{"compound": "Rb2Y2SnS6", "space_group": "C2/m", "method": "DFT-HSE06", "theoretical band-gap energy [eV]": 2.4}